{"formula": "H2CdGeO4", "sg": "Pm, monoclinic", "xc": "DFT-PBE", "remark": "doubtful: it includes the strain energy of another functional's geometry", "ΔH_f [eV per atom]": -1.21}
{"formula": "CdHg6Se3Te4", "sg": "R3m, rhombohedral", "xc": "LAK", "remark": "doubtful: it includes the strain energy of another functional's geometry", "ΔH_f [eV per atom]": -0.10}
{"formula": "CdNi2O4", "sg": "Fd-3m, cubic", "case": "magnetic ordering: ferromagnetic", "xc": "WC", "remark": "doubtful: it includes the strain energy of another functional's geometry", "ΔH_f [eV per atom]": -0.95}
{"formula": "Nb3WSi8", "sg": "Immm, orthorhombic", "xc": "DFT-r2SCAN", "remark": "doubtful: it includes the strain energy of another functional's geometry", "ΔH_f [eV per atom]": -0.39}
{"formula": "LiHgB2C2", "sg": "P-3m1, trigonal", "xc": "DFT-PBE", "ΔH_f [eV per atom]": 0.00}
{"formula": "ordered Na0.5Li0.5Zr2O4", "sg": "F-43m, cubic", "xc": "DFT-PBE", "ΔH_f [eV per atom]": -2.92}
{"formula": "MoSn3S8", "sg": "R-3m, rhombohedral", "xc": "DFT-PBE", "ΔH_f [eV per atom]": -0.35}
{"formula": "MgZnO2", "sg": "P3m1", "xc": "revPBE", "remark": "doubtful: it includes the strain energy of another functional's geometry", "ΔH_f [eV per atom]": -1.90}
{"formula": "BaNiSTe", "sg": "Pmm2, orthorhombic", "xc": "DFT-PBE", "remark": "doubtful: it includes the strain energy of another functional's geometry", "ΔH_f [eV per atom]": -0.96}
{"formula": "PbMgSeTe", "sg": "R3m, rhombohedral", "xc": "vdW-DF", "ΔH_f [eV per atom]": -0.81}
{"formula": "MgGeZnO3", "sg": "P3m1", "xc": "DFT-PBEsol", "ΔH_f [eV per atom]": -1.59}
{"formula": "Re2SSe3", "sg": "P-6m2", "xc": "PBE+D3(BJ)", "ΔH_f [eV per atom]": -0.17}
{"formula": "YInGa2O6", "sg": "Cm, monoclinic", "xc": "SevenNet-l3i5 (machine-learned potential)", "ΔH_f [eV per atom]": -2.10}
{"formula": "ordered Mg0.5Cd0.5S0.625Se0.375", "sg": "R3m, rhombohedral", "xc": "DFT-PBEsol", "ΔH_f [eV per atom]": -0.95}
{"formula": "ZnGeSe2", "sg": "P4mm, tetragonal", "xc": "r²SCAN+rVV10", "ΔH_f [eV per atom]": -0.08}
{"formula": "Cu6FeO4", "sg": "P42/nmc, tetragonal", "xc": "PBE+U", "ΔH_f [eV per atom]": -0.63}
{"formula": "ordered In0.5Ga0.5As", "sg": "R-3m, rhombohedral", "xc": "DFT-PBEsol", "ΔH_f [eV per atom]": -0.05}
{"formula": "Ba3O2Se", "sg": "I4/mmm, tetragonal", "xc": "MACE-MPA-0 (machine-learned potential)", "ΔH_f [eV per atom]": -2.21}
{"formula": "ScNi2Al10", "sg": "Cmcm, orthorhombic", "xc": "DFT-PBE", "ΔH_f [eV per atom]": -0.29}
{"formula": "ordered Hf0.5Zr0.5O2", "sg": "C2/m, monoclinic", "xc": "SevenNet-0 (machine-learned potential)", "ΔH_f [eV per atom]": -3.47}
{"formula": "ordered LiTa0.5Nb0.5O3", "sg": "C2, monoclinic", "xc": "revPBE", "remark": "doubtful: it includes the strain energy of another functional's geometry", "ΔH_f [eV per atom]": -2.47}
{"formula": "B1 LaP", "xc": "DFT-PBEsol", "ΔH_f [eV per atom]": -1.57, "expt.": "formation enthalpy = -72.2 kcal/mol (NaCl type)"}
{"formula": "ordered Hf0.5Zr0.5Se2", "sg": "P21/c, monoclinic", "xc": "DFT-PBE", "ΔH_f [eV per atom]": -1.25}
{"formula": "NaIO2H2", "sg": "Cmcm", "xc": "SevenNet-0 (machine-learned potential)", "remark": "doubtful: it relaxed to a cell whose proportions differ from the given one's by over 8%", "ΔH_f [eV per atom]": -0.24}